{"formula": "layered hexagonal phase of ZnO with a beryllium cation fraction of 8.33%, constrained to stay flat", "case": "pinned to the wurtzite polymorph's (0001) surface mesh, biaxial in-plane strain of -1%, cation disorder from a single Zn44Be4O48 SQS", "xc": "r2SCAN+rVV10", "Bader charge of Zn (average) [e]": 1.30, "Bader charge of Be (average) [e]": 1.75, "Bader charge of O (average) [e]": -1.33}